Ta2TiMo5 (space group I4/mmm, #139) by r2SCAN+SOC => ΔH_f -0.15 eV per atom
CaFeCl5 (space group C2/c) by GGA-PBEsol (remark: not the ground state) => ΔH_f -1.40 eV per atom
PbGe4S3Te2 (space group I4mm) by GGA-PBEsol => ΔH_f -0.20 eV per atom
Co2RuNiCu3 (space group Amm2) by r²SCAN (remark: doubtful) => ΔH_f 0.13 eV per atom
Sc5FeAg4 (space group P4/mmm) by MS1 => ΔH_f -0.34 eV per atom
Sn5C4O (space group R-3m, #166) by r2SCAN+D3(BJ) => ΔH_f 0.75 eV per atom
RuPdGe2Si2 (space group R-3m, #166) by SevenNet-l3i5 (machine-learned potential) => ΔH_f -0.20 eV per atom
YPdP (space group P-6m2, #187) by LAK => ΔH_f -1.24 eV per atom
CoCu4Ag4 (space group I4/mmm) by GGA-PBEsol (remark: not the ground state) => ΔH_f 0.22 eV per atom
TiTaRu2Ga4 (space group P4mm, #99) by GGA-PBEsol => ΔH_f -0.29 eV per atom
NbAuMg (space group P63/mmc, #194) by GGA-PBEsol => ΔH_f -0.11 eV per atom
Ti5Pt (space group Cmmm) by PET-MAD-S 1.6 (machine-learned potential) => ΔH_f -0.38 eV per atom